Simulation summary

Task: estimate the DFT (PBEsol) result for neutral copper on the platinum site (CuPt) (next to 10 Cu and 2 Pt) in orthorhombic Cu₅Pt₃ (space group Cmmm) (32-site supercell, μ_Pt at the Pt-rich limit).
Answer: energy of formation 0.38 eV

Task: estimate the DFT (PBEsol) result for a (101)-oriented tetragonal WNb₂Si₂ surface (space group P4/mbm) (t_film = 9.3 Å).
Answer: electronic density of states near the Fermi level (within about 0.2 eV) 0.636 states/eV per atom

Q: What does DFT (PBEsol) give for the (110) surface of MgAgP (space group F-43m) (4.3 Å film)?
A: The E_vac − E_VBM is 3.97 eV.

Task: estimate the DFT (PBEsol) result for Ni3CN (space group Cmcm).
Answer: density 7.929 g cm⁻³, average nearest-neighbor distance 1.970 Å, cell parameter a 2.745 Å, b-axis length 9.489 Å, c lattice constant 6.501 Å and average distance d_avg from Ni to the 4 nearest atoms 1.991 Å

Task: estimate the SevenNet-0 (machine-learned potential) result for rhombohedral CrCsTe₂ (space group R3̄m).
Answer: elastic stiffness c44 9.23 GPa, νH 0.317, longitudinal sound speed in the polycrystalline material 2.730 km s⁻¹, transverse sound velocity vt of the polycrystalline aggregate 1.413 km s⁻¹ and Debye temperature from elastic wave velocities 145.6 K

Q: What does OFR2 give for tetragonal Zn₃Ca₂ (space group P4/mbm) (remark: doubtful: it includes the strain energy of another functional's geometry)?
A: The E_form is -0.17 eV per atom.

Task: estimate the DFT (r2SCAN) result for Mn2CoAl2B2 (space group Cmmm).
Answer: E_form -0.43 eV per atom

Task: estimate the hybrid DFT (HSE06) result for a (001)-oriented tetragonal Ir₄CaSi₂ surface (space group P4₂/mnm) (t_film = 9.6 Å).
Answer: WF 4.66 eV

Task: estimate the hybrid DFT (HSE06) result for a (010)-oriented monoclinic ordered In₀.₅GaAl₀.₅O₃ surface (space group C2/c) (t_film = 9.0 Å).
Answer: E_vac − E_VBM 7.67 eV

Q: What does PET-MAD-S 1.6+D3(BJ) (machine-learned potential) give for monoclinic ordered Al₀.₂₅In₀.₅Ga₀.₂₅Se₀.₅S₀.₅ (space group Cm)?
A: The VRH shear modulus G is 17.39 GPa, the E_Hill is 43.44 GPa, the ω_max(Γ) of the simulation cell is 392.6 cm^-1 and the νH is 0.249.

Task: estimate the r²SCAN+SOC result for substitutional cadmium on the copper site (CdCu) in rhombohedral Ga₂CuAu₄Sr (space group R3̄m) (substitution level 1/4).
Answer: electronic density of states near the Fermi level (within about 0.4 eV) 0.330 states/eV per atom

Task: estimate the DFT (PBEsol) result for orthorhombic Ag₂SrGeS₄ (space group Pmn2₁).
Answer: E_form -0.73 eV per atom

Task: estimate the DFT (r2SCAN) result for hexagonal PbSe (space group P6₃/mmc).
Answer: elastic stiffness c44 36.79 GPa, νH 0.287, longitudinal sound speed in the polycrystalline material 3.239 km s⁻¹, transverse sound velocity vt of the polycrystalline aggregate 1.772 km s⁻¹ and Debye temperature from elastic wave velocities 189.5 K
In experiments on PbSe (Fm-3m), the Poisson's ratio is 0.29 (300 K, ultrasonic pulse-echo), the longitudinal speed of sound is 3200 m/s (300 K, ultrasonic pulse-echo) and the transverse speed of sound is 1750 m/s (300 K, ultrasonic pulse-echo). In experiments on PbSe (rock-salt, Fm-3m), the Debye temperature is 141 K.

Task: estimate the DFT (r2SCAN) result for neutral zinc on the germanium site (ZnGe) in orthorhombic ZnRb₂Ge (space group Cmcm) (cell size N_atoms = 32).
Answer: mean outward displacement of first-shell atoms from the defect site -0.075 Å and largest atomic shift in the host crystal 0.283 Å

Q: What does hybrid DFT (HSE06) give for substitutional chlorine on the selenium site (ClSe) in orthorhombic ordered HgS₀.₅Se₀.₂₅Te₀.₂₅ (space group Pmm2) (substitution level 1/4)?
A: The calculated energy gap between occupied and unoccupied states is 0.000 eV.

Task: estimate the MACE-MPA-0 (machine-learned potential) result for CoMoAs2 (space group P63/mmc) (remark: without LO-TO splitting).
Answer: highest Γ-point phonon frequency 239 cm^-1